When rhombohedral Au2 Pd2 Sb1 Sn1 (R3m, rhombohedral) is calculated with PBEsol, the lowest optical-branch frequency at the BZ center (negative for an imaginary mode) is 58.53 cm^-1.

When hexagonal As1 C1 Mo1 Ti1 (P63mc, hexagonal) is calculated with HSE06, the cell volume per atom is 13 Å3/atom.